{"formula": "alpha-diplatinum silicide", "case": "Cu_Pt, 1-in-16 replacement", "xc": "MACE-MPA-0 (machine-learned potential)", "remark": "doubtful: it relaxed to a cell whose proportions differ from the given one's by over 8%", "ΔE_sub [eV]": 1.08}
{"formula": "zinc-blende Si0.5Ge0.5", "xc": "MACE-MPA-0 (machine-learned potential)", "atomic volume [Å^3/atom]": 21.7}
{"formula": "cubic Rh (rhodium)", "sg": "Fm-3m", "case": "(001)-oriented surface, thickness t = 11.5 Å", "xc": "WC", "work function φ [eV]": 5.20, "experimental value": "Rh (fcc, Fm-3m): work function 4.8 eV (photoelectric)"}
{"formula": "Al2S3", "sg": "R-3c", "case": "(10-11) surface, 7.5 Å film", "xc": "r2SCAN+D4", "electron affinity [eV]": 4.04}